At the DFT-r2SCAN level, FeCoPt2Ni2 (P-6m2) (at 4 GPa) shows a net magnetic moment of 1.22 μB/atom.
At the DFT-HSE06 level, the Pu-Ga compound PuGa (Pm-3m, No. 221) shows a net magnetic moment of 2.72 μB/atom.
At the DFT (LDA) level, the nickel rhodium fluoride NiRhF6 (R-3, No. 148) (fixed GeRhF6 cell) shows a net magnetic moment of 0.37 μB/atom.
At the DFT-r2SCAN level, NiVO4 (P2/c) shows a net magnetic moment of 0.17 μB/atom.
According to HSEsol, Mn2IrCo2PtAl2 (P-4m2, No. 115) has a net magnetic moment of 1.26 μB/atom.
According to vdW-DF, the Co-Pd compound CoPd5 (P-6m2, No. 187) has a net magnetic moment of 0.52 μB/atom.
According to DFT-HSE06, MoPtAgAl (F-43m) has a net magnetic moment of 0.47 μB/atom.
According to DFT-r2SCAN, the manganese copper telluride MnCu3Te4 (P-42m, No. 111) (fixed MnFe3Te4 cell) has a net magnetic moment of 0.30 μB/atom.